RPBE gives Cu (fcc) sigma-9 (114)[1$\bar{1}$0] symmetric tilt boundary containing Mn (solute concentration at the boundary of 1 atom/1.08 nm²) (remark: the same calculation in r2SCAN missed its lab check) a segregation energy at the preferred site with respect to the substitutional position in bulk Cu (negative = exothermic) of -0.19 eV.